Computed values

According to r2SCAN+rVV10, HBr-covered Ge(100), 0.8 molecules/nm² adsorbed on the clean p(2×2) buckled-dimer reconstruction (cell area 1.28 nm²) (remark: from a provisional projection) has a mean Br-Ge ICOHP for added bromine bonded to 1 Ge of -5.40 eV and a mean BO(Br–Ge) by ICOBI, added Br bonded to 1 Ge of 0.87.